Calculated properties

Cs3RbPtTe [Pmc21] by r2SCAN → ε_elec from r2SCAN 4.56
RuSbS [P21/c] by r2SCAN → ε_elec from r2SCAN 18.11
Cd2Ca2P2Se [R-3m] by r2SCAN → ε_elec from r2SCAN 7.96
Al2Si2Se7 [C2] by r2SCAN → ε_elec from r2SCAN 5.63